Calculated properties

- reaction SiHCl3* → SiHCl2* + Cl* on Ni-terminated δ-Ni2Si(100) (axes b < a < c) precovered with 2.9 CH2CHCH2 per nm², supercell area of 1.05 nm²: harmonic transition-state theory on r2SCAN+rVV10//rev-vdW-DF2 (remark: the same calculation in rev-vdW-DF2 missed its lab check on clean surfaces' barriers; the layer rearranges into a higher form than its reference, and a lower one may exist; a pose with a barely broken bond is lower; an adsorbed state may be short-lived; the barrier may be too high, as the path starts above the reactants' lowest state) log10 of the forward rate constant in s⁻¹ (200 °C) 8.9, log10 of the forward rate constant in s⁻¹ (300 °C) 9.5, log10 of the forward rate constant in s⁻¹ (400 °C) 10.0
- polar orthorhombic (Pca21) HfO2 with Ca on 3.12% of the cation sites and W on 3.12% of the cation sites, unstressed, one Hf30CaWO64 SQS, uniform polarization inversion, polar → tetragonal → reversed polar: DFT-LDA (remark: the same calculation in r2SCAN+rVV10 missed its lab check; probably an upper bound; real films switch at far lower fields) intrinsic coercive field from the path's steepest slope (forward) 16.5 MV/cm, intrinsic coercive field from the path's steepest slope (backward) 15.9 MV/cm
- an SnS-type monolayer of GeS, at +1% biaxial strain, in a form that is relaxed from a start with the two planes slid opposite ways, and the metals close together between the chalcogens, on the polar form's lattice: DFT-LDA (remark: not checked against measurements) energy relative to the polar form 125.11 meV per 4-atom cell
- α-Al2O3, Si-Si pair (Si_Al–Si_Al), q = -2, point group C3: PBEsol at r2SCAN's lattice mean distance from Si to 3 O neighbours (for the defect's Si) 1.645 Å